First-principles data

bare W(110) versus amorphous Si3N4 with 4.3 NH2 and 4.3 NH per nm², initial uptake of methoxo(methyl)bis(methylcyclopentadienyl)hafnium with no inhibitor, precursor pressure at the surface 10 Pa / transition-state theory on optB88-vdW//r2SCAN+rVV10 (no better than guessing on published processes) (remark: r2SCAN+rVV10 missed its lab check on sticking probabilities; first steps on ideal surfaces, not a film's selectivity; one patch of a glass that a learned potential made; the slab has a lower form; this approach missed its lab check on selectivity; uptake on W(110) may be too high) / log10 of the uptake rate on W(110) over that on Si3N4 (150 °C) 6.7 / log10 of the uptake rate on W(110) over that on Si3N4 (250 °C) 7.1 / log10 of the uptake rate on W(110) over that on Si3N4 (350 °C) 7.4